{"formula": "gas-phase reaction Cu(dmap)2 → Cu(CH3N(CH2)CH2CH(CH3)O) + Hdmap", "case": "Hdmap: 1-dimethylamino-2-propanol, dmap: 1-dimethylamino-2-propoxide", "xc": "rev-vdW-DF2//PBE0-D3(BJ)", "remark": "not checked against measurements", "molar enthalpy of reaction at 298 K [kJ mol⁻¹]": 177.8}